Task: estimate the rVV10 result for arsenic replacing tellurium in 1T-HfTe2 (space group P-3m1) (substitution level 1/18).
Answer: energy of substitution 0.60 eV

Q: What does r2SCAN give for CsSc3Cu2Te6 (space group C2/m)?
A: The theoretical largest gap near E_F is 0.299 eV and the theoretical highest occupied to lowest unoccupied eigenvalue gap is 0.299 eV.

Q: What does vdW-DF3-opt2 give for the (110) surface of VMo (space group Pm-3m) (8.6 Å film)?
A: The surface energy per unit area is 2.98 J m-2.

Q: What does r2SCAN give for the (100) facet of AcZnAsO (space group P4/nmm) (6.2 Å thick film)?
A: The E_vac − E_VBM is 3.55 eV.

Task: estimate the GAM result for cobalt replacing copper in ScCu4Sn (space group F-43m) (substitution level 1/16) (remark: doubtful: it includes the strain energy of another functional's geometry).
Answer: energy of substitution -0.14 eV

Task: estimate the r2SCAN result for a neutral As vacancy (site 1 of 5) in InGa2B2As5 (space group Cm) (30-atom cell).
Answer: net magnetic moment of the simulation cell (spin only) 1 μB

Q: What does r2SCAN give for zinc replacing aluminum (12-fold site) in ZrRhAl5 (space group P4/mmm) (2.5% Zn doping)?
A: The density of states within about 0.4 eV of the Fermi energy is 0.280 states/eV per atom.

Q: What does r2SCAN give for MgAgPdZn (space group Pmmm)?
A: The density of states within about 0.4 eV of the Fermi energy is 0.328 states/eV per atom.

Q: What does HSE06 give for the (10-10) facet of CrRh5 (space group P-62m) (16.0 Å thick film)?
A: The theoretical energy gap is 0.00 eV.

Task: estimate the r2SCAN result for Ba4Mo2S5O3 (space group C2/m) (remark: doubtful: the cell and its end members may not have kept one structure).
Answer: ΔE_mix vs. I4/mmm Ba2MoO4 and I4/mmm Ba2MoS4 16.98 meV atom⁻¹

Q: What does PBEsol give for ScInAl4N6 (space group Cm)?
A: The ΔH_f is -1.23 eV per atom.

Task: estimate the r2SCAN result for the (0001) facet of Ag3ZnIn3 (space group P63/mmc) (8.9 Å thick film).
Answer: theoretical energy gap 0.00 eV

Q: What does r²SCAN+SOC give for the (100) facet of YRuSn3 (space group I4mm) (9.3 Å thick film) (remark: doubtful: it includes the strain energy of another functional's geometry)?
A: The surface energy per unit area is 0.75 J m-2.

Task: estimate the LDA result for tellurium replacing silicon (site 1 of 2) in SiO2 (space group P212121) (substitution level 1/8) (remark: doubtful: it includes the strain energy of another functional's geometry).
Answer: energy of substitution 6.41 eV

Q: What does PBEsol give for titanium replacing hafnium in HfGeO4 (space group P4/nbm) (substitution level 1/8)?
A: The energy of substitution is 2.28 eV.

Task: estimate the HSE06 result for the (0001) facet of Ru2Co (space group P-3m1) (12.6 Å thick film).
Answer: net magnetic moment μ 1.39 μB per atom

Task: estimate the LDA result for the neutral thallium vacancy (14-fold site) in Tl3FeCl5 (space group Fmmm) (36-atom simulation cell).
Answer: net magnetic moment of the simulation cell (spin only) 17 μB and largest atomic spin magnetic moment 3.427 μB

Q: What does PBEsol give for the (100) facet of LiZnPO4 (space group I-4) (4.7 Å thick film)?
A: The surface energy per unit area is 0.65 J m-2.

Q: What does PBEsol+D3(BJ) give for germanium replacing gallium (site 1 of 2) in GaAlB2N4 (space group P3m1) (25% Ge doping) (remark: doubtful: the moment doesn't fit the electron count, so bands are partly filled on this k-mesh)?
A: The net magnetic moment of the simulation cell (spin only) is 0.852 μB and the largest atomic spin magnetic moment is 0.102 μB.

Task: estimate the PBEsol result for a neutral Al-on-Pt antisite (site 2 of 3) in Y2Pt4Al3Ge (space group P-4m2) (30-atom cell).
Answer: density of states within about 0.4 eV of the Fermi energy 0.451 states/eV per atom

Q: What does PBEsol give for VW2CN2 (space group P-6m2)?
A: The B_0 is 388 GPa.

Task: estimate the HSE12s result for the (11-20) facet of CsYSnCl6 (space group P312) (14.3 Å thick film).
Answer: electron affinity χ 2.34 eV

Q: What does HISS give for the (101) facet of Ti5AlPb2 (space group I4/mcm) (9.3 Å thick film) (remark: doubtful: it includes the strain energy of another functional's geometry)?
A: The surface energy per unit area is 1.64 J m-2.

Task: estimate the r2SCAN result for In substituting for Ge (site 3 of 10) in Ge10Si5C (space group Pm) (1 in 20).
Answer: length of lattice vector a 6.699 Å, b 3.833 Å, unit cell dimension c 12.86 Å, mean distance between the dopant and the closest atom 2.224 Å and atomic volume change ΔΩ/Ω_0 1.469 %